DFT results

crystal	symmetry	case	theory	work function [eV]
rubidium platinum germanide (Rb₂PtGe₂)	P-1	(10-1) face	r2SCAN+rVV10	1.64
TiSi2-type TiGe₂	-	(001) face	r2SCAN meta-GGA	4.17
Ta₂FeOsAl₂ intermetallic	C2/m	(010) face	r2SCAN meta-GGA	4.42
InTi4N3	P63/mmc	(10-10) surface	r2SCAN meta-GGA	3.37
Zr₃Ni₆Al₂ intermetallic	R-3m	(10-17) face, spin-unpolarized	r2SCAN meta-GGA	4.02
La₂NiCu₂ intermetallic	Cmcm	(010) face, spin-unpolarized	r2SCAN meta-GGA	2.55
W₃Mo₃Al₂ intermetallic	R32	(02-21) face	r2SCAN meta-GGA	4.28
SiB₆CP₆	R3m	(11-20) face	r2SCAN+rVV10	5.27